monoclinic Na$_{24}$AuV$_7$Cl$_{48}$ in C2/m, monoclinic by HSE06 => magnetic moment 0.0 μB per atom
Sr8Bi8O19 in P21/m, (100) surface, slab: large by the study of adsorption in HSE06 (starting from r²SCAN's structures) => adsorption energy of H by HSE06 0.21 eV
tetragonal CuAlSi$_2$N$_4$ in I$\bar{4}$, tetragonal, (101) face by r²SCAN+rVV10 (remark: may be polar) => surface energy 2.8 J/m²
orthorhombic MgRhSn$_2$ in Cmcm, orthorhombic, (170) face by r2SCAN => work function 4.0 eV
tetragonal Ti$_5$Cu$_4$ in I4/mmm, tetragonal by r2SCAN => calculated band gap 0.0 eV
Zn$_2$SiO$_4$ phase II by DD-r²SCANH with spin-orbit coupling => excess of the least direct gap over the band gap by DD-r2SCANH 0.07 eV
Na2Cu2MgZnTe4 in P21/m, interstitial H by r²SCAN, against HSE06's band edges => defect's donor level, below the conduction-band bottom 1.02 eV, defect's deepest level, from the nearer band edge 0.24 eV, defect's acceptor level, above the valence-band top 0.24 eV, formation energy of interstitial H⁺ at the valence-band top 1.27 eV
tetragonal MgCdZnF$_6$ in P4$_2$nm, tetragonal by HSEsol => magnetic moment 0.0 μB per atom
HfTa2Nb2W12Os2 in R-3m by r2SCAN => bulk modulus 286 GPa
Ag5Hg2In5(SO4)12 in P2 by HSE06 => calculated band gap with spin-orbit coupling 3.14 eV, density 4.24 g/cm³, energy above competing phases 7 meV/atom
tetragonal Hf$_2$TaNbC$_4$ in I$\bar{4}$m2, tetragonal, neutral missing C atom by r2SCAN => energy of a vacancy of the most electronegative element 0.87 eV, change of the net moment by a vacancy 0.00 μB
monoclinic TaS$_2$Br$_2$ in C2/m, monoclinic by r2SCAN => bulk modulus 18 GPa